{"compound": "vacuum-separated Hf0.5Zr0.5O2 (101) slab containing 6 cation planes and constructed from the tetragonal structure (space group P42/nmc)", "system": "indexed on a 3.6 × 3.6 × 5.2 Å cell, Hf and Zr in alternate planes, bare, doped with 2 N for O and 1 O vacancy per 45 Å² cell, dopants in the outermost cation layer", "method": "one-shot HSE06 on r²SCAN+rVV10 orbitals and geometries", "remark": "the same calculation in r2SCAN+rVV10 missed its lab check; the doped film is only metastable; the doped film is only metastable with the dopants in the middle", "segregation energy relative to dopants at the film center (negative when segregation is favored) [eV per N]": -0.317}
{"compound": "an O vacancy with added Cl near the interface of amorphous SiO2 on amorphous InGaZnO4", "system": "0.3 Å into the amorphous SiO2 from interface 1", "method": "HISS", "remark": "one site in one model; a nearby site is lower; a lower state of another sort isn't counted; not checked against measurements", "reaction energy for defect passivation using Cl2 molecules as source or sink of atoms, Fermi level at the middle of the amorphous InGaZnO4 band gap (exothermic negative) [eV]": -0.48, "reaction energy of passivation by HCl with release of 1/2 H2, Fermi level at midgap of amorphous InGaZnO4 (negative = exothermic) [eV]": 0.54}
{"compound": "a-SiO2 (4.1 OH/nm²)", "system": "reaction [C2H3O2]* + WF6 → F* + [C2H3O2]WF5 at a full inhibitor layer of acetic acid (bound by AcOH + OH* → C2H3O2* + H2O; 3.4 per nm²), less one molecule per cell,, lateral cell area 1.45 nm², under 10 Pa of gas", "method": "transition-state theory on ωB97M-V//r²SCAN+rVV10", "remark": "not checked against measurements; an unconfirmed saddle; one patch of a glass that a learned potential made; the slab has a lower form; with estimated vibrations", "log10 of the rate constant from the adsorbed state in s⁻¹ at 400 °C": 4.8}
{"compound": "underdense amorphous InGaZnO4 of density 5.53 g/cm³", "system": "O atom (bonded to 2 In and 1 Ga; 3.86 Å from the defect) at an O vacancy holding one H (charge -1; as H on metal; the missing O was bonded to 2 In and 1 Ga; nearest metals In at 1.9 Å, Ga at 1.9 Å, In at 2.1 Å, Zn at 3.9 Å and Zn at 3.9 Å)", "method": "r²SCAN", "remark": "not checked against measurements; a learned potential made the glass; metals trap two of the electrons, and in HSE06 such forms are almost never as stable as charge +1; without the cell's charged background, about 0.2 eV higher per unit of positive charge; with the core hole its sign may differ", "O 1s binding energy shift without final-state effects, relative to the O average in the defect-free film [eV]": -0.55, "O 1s binding energy shift in the initial-state approximation, relative to the same atom without the defect [eV]": -0.27}
{"compound": "wurtzite Al0.67Sc0.33N containing 8.33 at.% gallium relative to total cations", "system": "zero stress, one Al28Sc16Ga4N48 special quasirandom structure (SQS)", "method": "r²SCAN+rVV10", "unit-cell parameter a [angstrom]": 3.266, "c lattice parameter [angstrom]": 5.021}
{"compound": "reaction Ir(MeCp)(chd)* + O* → Ir(cyclo[C(CH2)CHCHCHCH])(chd)* + OH* on Ir(111) precovered with 5.0 O per nm²", "system": "1.61 nm² cell, chd: 1,3-cyclohexadiene", "method": "harmonic transition-state theory on RPBE//rev-vdW-DF2", "remark": "may be too fast, as any rise to the separated fragments isn't counted", "lg(k_f/s⁻¹) at 200 °C, site-normalised, unit coverages": -2.1, "lg(k_f/s⁻¹) at 300 °C, site-normalised, unit coverages": 0.4, "lg(k_f/s⁻¹) at 400 °C, site-normalised, unit coverages": 2.2}
{"compound": "a free-standing (101) film of 2 cation layers cut from tetragonal (P42/nmc) HfO2", "system": "indexed on a 3.6 × 3.6 × 5.2 Å cell, with 4 H2O taken up on each face per 45 Å² cell", "method": "one-shot HSE06 on r²SCAN+rVV10 orbitals and geometries", "remark": "not checked against measurements; it may have no barrier to the lower form; sensitive to the arrangement of H; only metastable; the k-mesh can miss a band edge", "E_vac − E_CBM(bulk) averaged over both faces [eV]": 0.24}
{"compound": "SiN(C(CH3)(NCH(CH3)2))(CH(CH3)2) adsorbed on Ni-terminated δ-Ni2Si(100) (axes b < a < c)", "method": "optB88-vdW//rev-vdW-DF2", "remark": "the same calculation in rev-vdW-DF2 missed its lab check; the surface itself rearranges", "E_form using CH4, NH3, SiH4 and H2 gases as references [eV]": 4.05}
{"compound": "F/a-Al2O3 at 7.2 F atoms nm⁻²", "system": "C atom (bonded to 2 O and C) of intact adsorbed acetic acid, surface coverage 0.90 nm⁻²", "method": "r²SCAN on r²SCAN+rVV10 geometries", "remark": "one small patch, and a learned potential made the glass; the surface is metastable, as it has a lower form; less sure, as electrons probably drifted into a level that the hole pulls down", "net Bader charge of the core-ionized carbon atom, core-hole charge included [e]": 0.53, "core-hole-induced increase in the adsorbate's Bader electron count (overestimates CT)": 0.30}
{"compound": "gas-phase reaction Ti(MeCp)Me3 → Ti(MeCp)Me2 + Me", "method": "a collision-limit estimate on ωB97M(2)//PBE0-D3(BJ)", "remark": "not checked against measurements", "log10 of the upper limit to the high-pressure-limit rate constant (s⁻¹) at 200 °C": -7.8, "log10 of the upper limit to the high-pressure-limit rate constant (s⁻¹) at 300 °C": -3.2, "log10 of the upper limit to the high-pressure-limit rate constant (s⁻¹) at 400 °C": 0.0}
{"compound": "a-InGaZnO (In:Ga:Zn = 1:2:1)", "system": "O atom (bonded to 1 In and 2 Ga; 3.68 Å from the defect) at interstitial H (charge +1; as a hydroxyl; nearest metals Ga at 2.4 Å, In at 2.6 Å, In at 2.7 Å, In at 2.9 Å and In at 3.0 Å)", "method": "r²SCAN", "remark": "such values missed their lab check; a learned potential made the glass", "oxygen-17 quadrupolar coupling C_Q [MHz]": -4.66, "EFG asymmetry parameter η": 0.68}
{"compound": "splitting of SiHCH3* into co-products CH3* and SiH* on the (110) face of tungsten", "method": "harmonic transition-state theory on RPBE//rev-vdW-DF2", "log10 of the forward rate constant in s⁻¹ at 200 °C": -0.8, "log10 of the forward rate constant in s⁻¹ at 300 °C": 1.4, "log10 of the forward rate constant in s⁻¹ at 400 °C": 3.1, "log10 of the reverse rate constant in s⁻¹ at 300 °C, per site at unit coverages": 3.8}